We ran LAK on r2SCAN geometries on an O atom (bonded to 1 In, 1 Ga and 2 Zn; 3.57 Å from the defect) at an O vacancy (charge +2; the missing O was bonded to 1 In, 1 Ga and 2 Zn; nearest metals Zn at 1.6 Å, In at 2.3 Å, Zn at 2.3 Å, Ga at 2.7 Å and In at 3.4 Å) in a-InGaZnO$_4$ (cooling rate 270 K/ps) (remark: such values missed their lab check; a learned potential made the glass) and found that its NQCC C_Q for ¹⁷O is 3.34 MHz.